Simulation summary

Crystal; Space group; Method; Remark; Highest-frequency Γ mode without LO–TO splitting [cm-1]
Al₅GaP₂As₄; Cm; DFT (PBE); without LO-TO splitting; 403